Simulation summary

1. the gas-phase dissociative electron attachment e⁻ + CuF → Cu + F⁻: PBE0-D3(BJ)//ωB97X-D3(BJ) (remark: not checked against measurements) thermochemical threshold energy at 0 K 0.71 eV